DFT results

Q: What does HISS give for a pair made of Mg on the In site and a vacant O site in bixbyite In2O3 in No. 206 (6-fold O-coordinated In site, mean distance 2.19 Å, total magnetic moment 1 μB for q = +2 and 0 μB for q = +1, metastable configuration for q = +1)?
A: The ΔQ (+2/+1) is 3.25 amu^½ Å and the maximum displacement of any atom between the q = +2 and q = +1 geometries is 0.31 Å.

Q: What does DD-r2SCAN give for Mo on the Ga site in monoclinic Ga2O3 (6-fold O-coordinated Ga site, mean distance 2.00 Å, total magnetic moment 2 μB for q = +1 and 3 μB for q = 0)?
A: The ΔQ (+1/0) is 1.47 amu^½ Å and the maximum displacement of any atom between the q = +1 and q = 0 geometries is 0.11 Å.

Q: What does HISS give for a pair made of Sn on the Ga site and F at an interstitial site in InGaZnO4 in No. 10 (cation-ordered cell, M = 1 μB at charge +1, M = 0 μB at charge 0)?
A: The ΔQ (+1/0) is 5.17 amu^½ Å and the maximum displacement of any atom between the q = +1 and q = 0 geometries is 0.61 Å.

Q: What does hybrid DFT (HSE06) give for a pair made of As on the N site and B on the Ga site in wurtzite GaN in No. 186 (M_tot = 1 μ_B at q = +1, M_tot = 0 μ_B at q = 0)?
A: The ΔQ (+1/0) is 1.25 amu^½ Å and the maximum displacement of any atom between the q = +1 and q = 0 geometries is 0.14 Å.

Task: estimate the hybrid DFT (HSE06) result for Ru on the Cd site in zinc blende CdTe (total magnetic moment 3 μB for q = +1 and 4 μB for q = 0, metastable configuration at q = +1) (remark: a lower electronic state was found).
Answer: ΔQ (+1/0) 5.90 amu^½ Å and maximum displacement of any atom between the q = +1 and q = 0 geometries 0.16 Å

Task: estimate the DFT (r2SCAN) result for a vacant Se site in sphalerite ZnSe (M_tot = 0 μ_B at q = +2, M_tot = 1 μ_B at q = +1) (remark: one charge is never the lowest (negative U)).
Answer: ΔQ (+2/+1) 8.21 amu^½ Å and maximum displacement of any atom between the q = +2 and q = +1 geometries 0.83 Å

Task: estimate the HISS result for a pair made of B on the Si site and Mg on the Si site in 4H-SiC in No. 186 (on two quasi-cubic Si lattice sites, total spin moment 2 μB in the -1 charge state and 1 μB in the -2 charge state) (remark: the spin is unsure).
Answer: ΔQ (-1/-2) 0.85 amu^½ Å and maximum displacement of any atom between the q = -1 and q = -2 geometries 0.07 Å

Q: What does hybrid DFT (HSE06) give for a pair made of a Ge substitutional and H at an interstitial site in C in No. 227 (M_tot = 0 μ_B at q = +1, M_tot = 1 μ_B at q = 0) (remark: it has rearranged away from the named sites; the pair isn't bound at some charges)?
A: The ΔQ (+1/0) is 0.80 amu^½ Å and the maximum displacement of any atom between the q = +1 and q = 0 geometries is 0.39 Å.

Task: estimate the DD-r2SCAN result for a pair made of Ti on the Hf site and Li at an interstitial site in monoclinic HfO2 in No. 14 (M_tot = 1 μ_B at q = +2, M_tot = 0 μ_B at q = +1) (remark: the same atoms are lower as another defect).
Answer: ΔQ (+2/+1) 3.12 amu^½ Å and maximum displacement of any atom between the q = +2 and q = +1 geometries 0.18 Å

Q: What does hybrid DFT (HSE06) give for Re on Al's site in wurtzite AlN in P63mc (net spin 1 μB at charge +3 and 2 μB at charge +2)?
A: The ΔQ (+3/+2) is 1.26 amu^½ Å and the maximum displacement of any atom between the q = +3 and q = +2 geometries is 0.08 Å.

Q: What does DFT (r2SCAN) give for a vacant Al site in theta-Al2O3 (4-fold O-coordinated Al site, mean distance 1.77 Å, total magnetic moment 2 μB for q = -1 and 1 μB for q = -2, metastable configuration for q = -1)?
A: The ΔQ (-1/-2) is 1.13 amu^½ Å and the maximum displacement of any atom between the q = -1 and q = -2 geometries is 0.09 Å.

Q: What does DFT (r2SCAN) give for Sb on Ga's site in zinc-blende GaP in F-43m (net spin 1 μB at charge +1 and 0 μB at charge 0)?
A: The ΔQ (+1/0) is 4.09 amu^½ Å and the maximum displacement of any atom between the q = +1 and q = 0 geometries is 0.25 Å.

Task: estimate the hybrid DFT (HSE06) result for Hg on the Ti site in tetragonal SrTiO3 (M_tot = 1 μ_B at q = -1, M_tot = 0 μ_B at q = -2) (remark: one charge is never the lowest (negative U); depends on the cell's size; may include a distortion of the host itself).
Answer: ΔQ (-1/-2) 3.46 amu^½ Å and maximum displacement of any atom between the q = -1 and q = -2 geometries 0.34 Å

Task: estimate the DD-r2SCAN result for Na on the Ga site in zinc blende GaAs in No. 216 (M_tot = 1 μ_B at q = -1, M_tot = 0 μ_B at q = -2).
Answer: ΔQ (-1/-2) 4.57 amu^½ Å and maximum displacement of any atom between the q = -1 and q = -2 geometries 0.39 Å

Q: What does hybrid DFT (HSE06) give for a near-interfacial V_O center in the SiO2 (amorphous)/β-Ga2O3(010) stack (3.1 Å from interface 1 in a-SiO2, coordinated by 2 Si) (remark: one site in one model; a nearby site is lower; a lower state of another sort isn't counted; this method missed its lab check; includes rebonding)?
A: The ΔQ (+2/0) is 14.1 amu^½ Å.

Q: What does DFT (r2SCAN) give for C on O's site next to P on Si's site in α-quartz SiO2 in P3221 (net spin 1 μB at charge 0 and 0 μB at charge -1)?
A: The ΔQ (0/-1) is 1.83 amu^½ Å and the maximum displacement of any atom between the q = 0 and q = -1 geometries is 0.17 Å.

Q: What does HISS give for a pair made of an Al substitutional and C at an interstitial site in diamond cubic Si in No. 227 (total magnetic moment 1 μB for q = 0 and 0 μB for q = -1, metastable configuration at q = -1)?
A: The ΔQ (0/-1) is 0.89 amu^½ Å and the maximum displacement of any atom between the q = 0 and q = -1 geometries is 0.08 Å.

Q: What does hybrid DFT (HSE06) give for Cu on the Ge site in tetragonal GeO2 (M_tot = 4 μ_B at q = +1, M_tot = 3 μ_B at q = 0)?
A: The ΔQ (+1/0) is 2.15 amu^½ Å and the maximum displacement of any atom between the q = +1 and q = 0 geometries is 0.18 Å.

Q: What does DD-r2SCAN give for Ge on Y's site in cubic Y2O3 in Ia-3 (on the Y site with 6 O neighbours at a mean 2.28 Å, net spin 1 μB at charge -2 and 0 μB at charge -3)?
A: The ΔQ (-2/-3) is 2.15 amu^½ Å and the maximum displacement of any atom between the q = -2 and q = -3 geometries is 0.12 Å.

Q: What does DD-r2SCAN give for Ru on Ti's site in rutile TiO2 in P42/mnm (net spin 1 μB at charge +3 and 2 μB at charge +2) (remark: depends on the cell's size)?
A: The ΔQ (+3/+2) is 1.88 amu^½ Å and the maximum displacement of any atom between the q = +3 and q = +2 geometries is 0.10 Å.

Task: estimate the hybrid DFT (HSE06) result for V_In close to the interface of HfO2 and In-terminated InAs(001) (site bound to 2 As and 2 O in InAs, 1.0 Å from interface 2, where its lower cation-terminated (001) face meets HfO2) (remark: one site in one model; one charge is only metastable; the defect moves or rebonds away from this site; includes a wider rearrangement of the stack; this method missed its lab check; includes rebonding).
Answer: ΔQ (-1/-3) 31.6 amu^½ Å

Task: estimate the DD-r2SCAN result for P on S's site in zinc-blende ZnS in F-43m (net spin 1 μB at charge 0 and 0 μB at charge -1).
Answer: ΔQ (0/-1) 2.58 amu^½ Å and maximum displacement of any atom between the q = 0 and q = -1 geometries 0.19 Å

Q: What does hybrid DFT (HSE06) give for indium substituting for hafnium near the interface of amorphous HfO2 on amorphous InGaZnO4 (5.7 Å from interface 1 in a-HfO2, coordinated by 7 O) (remark: one site in one model; involves a charge at which the stack's own anions bond to each other; not converged with the cell's size; this method missed its lab check; includes rebonding)?
A: The ΔQ (+1/-1) is 19.4 amu^½ Å.

Q: What does hybrid DFT (HSE06) give for interstitial B near the interface of HfO2/SiO2 on Si(001) (model 2) (0.0 Å into the amorphous SiO2 from interface 3, the second interface of SiO2 with HfO2, bonded to 2 O at charge +3, bonded to 2 Hf + 1 O at charge -1) (remark: one site in one model; one charge is only metastable; a lower electronic state wasn't relaxed; includes a wider rearrangement of the stack; the defect moves or rebonds away from this site; a little of the charge lies in the stack's own bands; not converged with the cell's size; has a partly filled orbital; its depth differs with its charge; this method missed its lab check; includes rebonding)?
A: The ΔQ (+1/-1) is 30.4 amu^½ Å.

Task: estimate the hybrid DFT (HSE06) result for interstitial H near the interface of amorphous Al2O3 on amorphous Si3N4 (4.0 Å into the amorphous Si3N4 from interface 2, bonded to 1 N at charge +1, bonded to 1 N at charge -1) (remark: one site in one model; the H stays a proton, with its electrons on the stack's own atoms; this method missed its lab check; includes rebonding).
Answer: ΔQ (+1/-1) 9.7 amu^½ Å

Task: estimate the DD-r2SCAN result for vanadium on the Al site in rhombohedral LaAlO3 in No. 167 (M_tot = 1 μ_B at q = +1, M_tot = 2 μ_B at q = 0).
Answer: ΔQ (+1/0) 1.86 amu^½ Å and maximum displacement of any atom between the q = +1 and q = 0 geometries 0.12 Å

Task: estimate the hybrid DFT (HSE06) result for near-interface O interstitial in the m-HfO2(001)/a-SiO2 stack (in monoclinic HfO2, 0.1 Å from interface 1, bonded to 1 O in the +2 charge state and to 2 Si in the -2 charge state) (remark: one site in one model; a metastable level; includes a wider rearrangement of the stack; the defect moves or rebonds away from this site; not converged with the cell's size; its depth differs with its charge; this method missed its lab check; includes rebonding).
Answer: ΔQ (0/-1) 24.0 amu^½ Å

Q: What does hybrid DFT (HSE06) give for interstitial O in MgO in Fm-3m (net spin 1 μB at charge -1 and 0 μB at charge -2) (remark: one charge is never the lowest (negative U))?
A: The ΔQ (-1/-2) is 4.98 amu^½ Å and the maximum displacement of any atom between the q = -1 and q = -2 geometries is 0.87 Å.

Q: What does HISS give for interstitial N in HfZrO4 in Pc (net spin 1 μB at charge +4 and 0 μB at charge +3, in a metastable form at charge +3) (remark: one charge is never the lowest (negative U); an unsure charge correction)?
A: The ΔQ (+4/+3) is 3.12 amu^½ Å and the maximum displacement of any atom between the q = +4 and q = +3 geometries is 0.40 Å.